Computed values

formula  case  functional  remark  ΔE_mix vs. isostructural 2D MgSnBr6 and 2D MgSnI6 [meV atom⁻¹]
MgSnI4Br2  2D slab  DFT (LDA)  doubtful: it includes the strain energy of another functional's geometry  2.993